Simulation summary

r2SCAN + spin-orbit coupling predicts that electrons in YAsSe (space group Pnma) (remark: The undoped crystal's own electrons and holes change the coefficient by 10 μV/K or more up to 10¹⁹ per cm³ at 300 K, up to 10¹⁹ at 600 K and up to 10²⁰ at 900 K, and the second set's often at heavier doping and lower temperature too. Those values hang on the gap, and on giving electrons and holes the same relaxation time. r2SCAN usually makes a gap too narrow. HSE06 gives these bands a gap of 0.10 eV) has a Seebeck coefficient α for a doping density of 1e+18/cm³ at 600 K of -103 uV/K, a Seebeck coefficient α for a doping density of 1e+19/cm³ at 600 K of -147 uV/K, a Seebeck coefficient α for a doping density of 1e+20/cm³ at 600 K of -136 uV/K and a Seebeck coefficient α for a doping density of 1e+21/cm³ at 600 K of -38 uV/K.
HSE06 + spin-orbit coupling gives hole carriers in C₆H₁₀CdCl₄N₂ (space group P2₁/c) a Seebeck coefficient α for a doping density of 1e+18/cm³ at 600 K of 654 uV/K, a Seebeck coefficient α for a doping density of 1e+19/cm³ at 600 K of 457 uV/K, a Seebeck coefficient α for a doping density of 1e+20/cm³ at 600 K of 266 uV/K and a Seebeck coefficient α for a doping density of 1e+21/cm³ at 600 K of 108 uV/K.
HSE06 + spin-orbit coupling predicts that holes in MgZnSeS (space group R3m) has a Seebeck coefficient α for a doping density of 1e+18/cm³ at 600 K of 582 uV/K, a Seebeck coefficient α for a doping density of 1e+19/cm³ at 600 K of 385 uV/K, a Seebeck coefficient α for a doping density of 1e+20/cm³ at 600 K of 202 uV/K and a Seebeck coefficient α for a doping density of 1e+21/cm³ at 600 K of 84 uV/K.
r2SCAN + spin-orbit coupling predicts that hole carriers in Nb₂Sr₂O₇ (space group C2/m) has a Seebeck coefficient α for a doping density of 1e+18/cm³ at 600 K of 753 uV/K, a Seebeck coefficient α for a doping density of 1e+19/cm³ at 600 K of 555 uV/K, a Seebeck coefficient α for a doping density of 1e+20/cm³ at 600 K of 360 uV/K and a Seebeck coefficient α for a doping density of 1e+21/cm³ at 600 K of 185 uV/K.
HSE06 + spin-orbit coupling predicts that holes in Rb4Mg3H10 (space group Cmce) has a Seebeck coefficient α for a doping density of 1e+18/cm³ at 600 K of 715 uV/K, a Seebeck coefficient α for a doping density of 1e+19/cm³ at 600 K of 517 uV/K, a Seebeck coefficient α for a doping density of 1e+20/cm³ at 600 K of 320 uV/K and a Seebeck coefficient α for a doping density of 1e+21/cm³ at 600 K of 136 uV/K.
HSE06 + spin-orbit coupling predicts that hole carriers in Sb₄Se₃S₃ (space group P2₁/m) has a Seebeck coefficient α for a doping density of 1e+18/cm³ at 600 K of 662 uV/K, a Seebeck coefficient α for a doping density of 1e+19/cm³ at 600 K of 464 uV/K, a Seebeck coefficient α for a doping density of 1e+20/cm³ at 600 K of 272 uV/K and a Seebeck coefficient α for a doping density of 1e+21/cm³ at 600 K of 115 uV/K.
HSE06 + spin-orbit coupling gives hole carriers in LaY₃B₄O₁₂ (space group R32) a Seebeck coefficient α for a doping density of 1e+18/cm³ at 600 K of 697 uV/K, a Seebeck coefficient α for a doping density of 1e+19/cm³ at 600 K of 500 uV/K, a Seebeck coefficient α for a doping density of 1e+20/cm³ at 600 K of 306 uV/K and a Seebeck coefficient α for a doping density of 1e+21/cm³ at 600 K of 144 uV/K.
HSE06 + spin-orbit coupling predicts that holes in Ag3AsS3 (space group R3c) has a Seebeck coefficient α for a doping density of 1e+18/cm³ at 600 K of 507 uV/K, a Seebeck coefficient α for a doping density of 1e+19/cm³ at 600 K of 311 uV/K and a Seebeck coefficient α for a doping density of 1e+20/cm³ at 600 K of 134 uV/K.
HSE06 + spin-orbit coupling predicts that electrons in Ga2SbP (space group I-42d) has a Seebeck coefficient α for a doping density of 1e+18/cm³ at 600 K of -602 uV/K, a Seebeck coefficient α for a doping density of 1e+19/cm³ at 600 K of -405 uV/K, a Seebeck coefficient α for a doping density of 1e+20/cm³ at 600 K of -220 uV/K and a Seebeck coefficient α for a doping density of 1e+21/cm³ at 600 K of -88 uV/K.
HSE06 + spin-orbit coupling predicts that hole carriers in InB₅O₁₀H₂ (space group C2) (remark: The holes are so heavy that they may hop rather than move in bands, which the calculation assumes) has a Seebeck coefficient α for a doping density of 1e+18/cm³ at 600 K of 832 uV/K, a Seebeck coefficient α for a doping density of 1e+19/cm³ at 600 K of 633 uV/K, a Seebeck coefficient α for a doping density of 1e+20/cm³ at 600 K of 435 uV/K and a Seebeck coefficient α for a doping density of 1e+21/cm³ at 600 K of 235 uV/K.
HSE06 + spin-orbit coupling gives hole carriers in ZrScCuSe₄ (space group Imma) a Seebeck coefficient α for a doping density of 1e+18/cm³ at 600 K of 156 uV/K, a Seebeck coefficient α for a doping density of 1e+19/cm³ at 600 K of 323 uV/K, a Seebeck coefficient α for a doping density of 1e+20/cm³ at 600 K of 163 uV/K and a Seebeck coefficient α for a doping density of 1e+21/cm³ at 600 K of 62 uV/K.
r2SCAN + spin-orbit coupling predicts that hole carriers in TiGeO₄ (space group I-4m2) has a Seebeck coefficient α for a doping density of 1e+18/cm³ at 600 K of 796 uV/K, a Seebeck coefficient α for a doping density of 1e+19/cm³ at 600 K of 598 uV/K, a Seebeck coefficient α for a doping density of 1e+20/cm³ at 600 K of 402 uV/K and a Seebeck coefficient α for a doping density of 1e+21/cm³ at 600 K of 225 uV/K.